Task: estimate the HISS result for Al4C5Zr2 (R-3m).
Answer: density of electronic states g(E) within roughly 0.4 eV on either side of the Fermi level 0.095 states/eV per atom